Computed values

With DFT (PBEsol), we obtain for S incorporated on the Sb sublattice (next to 1 Si) in Sr3Si2Sb4 in No. 15 (1 in 16) a ΔE_sub of -1.34 eV.
Calculations on the (100) face of LiC in No. 71 (10.9 Å film) with PET-OMAD-S (machine-learned potential) yield a surface formation energy of 0.55 J/m2.
With DFT (PBEsol), we obtain for Al4P3N in P-43m a mass density of 2.568 g/cm³, a ⟨dNN⟩ of 2.121 angstrom, a unit-cell parameter a of 5.179 angstrom, a mean interatomic distance between nitrogen and its 4 nearest neighbouring atoms of 1.991 angstrom and a mean interatomic distance between phosphorus and its 4 nearest neighbouring atoms of 2.339 angstrom.
When bulk HfO2 (phase not stated) is measured, the smallest direct gap is 5.9 eV. With DFT (PBE), we obtain for the (110) surface of anatase HfO2 in I41/amd (7.1 Å film) a calculated direct band gap of 3.316 eV.
With GLLB-SC, we obtain for MgZn2S2Se in No. 119 a hole eff. mass (directional harmonic avg.) of 0.494 m_0.
With DFT (PBEsol), we obtain for the (11-20) face of hexagonal cadmium telluride (11.7 Å film) (remark: doubtful: it includes the strain energy of another functional's geometry) a surface formation energy of 0.24 J/m2.
Calculations on Co3NiCu2 in C2/m with EAM (force field) yield a lowest optical phonon frequency at Γ (imaginary shown as negative) of 127.9 cm^-1.
Calculations on the (110) face of rock-salt nickel oxide (5.8 Å film) with DFT (PBEsol) (remark: not the ground state; doubtful) yield a spin polarization near the Fermi level of -72.41 % and a highest spin moment of any atom of 1.095 μB.
With MEAM (force field), we obtain for the (001) surface of fcc Ir in Fm-3m (11.6 Å film) a surface formation energy of 2.91 J/m2.
With DFT (PBEsol), we obtain for a thin (11-20)-oriented layer of TiCu (about 8 Å thick, with Al for the outermost Ti) an E_vac − EF of 4.38 eV.
With r2SCAN+D3(BJ), we obtain for the (11-20) face of In2Ga3As5 in No. 160 (6.2 Å film) an E_vac − E_CBM of 4.63 eV.
With MACE-MPA-0 (machine-learned potential), we obtain for ZrTiN2O in No. 9 a bulk modulus B of 170 GPa.